First-principles data

compound; method; remark; reaction energy (each species adsorbed separately) [eV]
loss of one H from SiHOC(CF₃)(CHC(CF₃)(O))* to form SiOC(CF₃)(CHC(CF₃)(O))* and H* on iridium (211); rev-vdW-DF2; not checked against measurements; -1.17